First-principles data

monoclinic Mo4InK5O16 in C2/c by r2SCAN => magnetic moment 0.00 μB/atom
CoFe5N6 in C2 by r2SCAN => magnetic moment 0.00 μB/atom